Calculated properties

compound; space group; system; method; net magnetic moment μ [μB/atom]
trigonal TiMnSb2; No. 164; -; r2SCAN; 1.1
tetragonal CuNd2O4; No. 139; P = 1.5 GPa; r²SCAN-L; 0.8